Q: What does AM05 give for a neutral cadmium vacancy (site 1 of 2) in ordered Cd0.4Zn0.6Te (R3m, no. 160) (40-atom supercell, referenced to the pure elements) (remark: doubtful: it includes the strain energy of another functional's geometry)?
A: The E_f is 2.29 eV.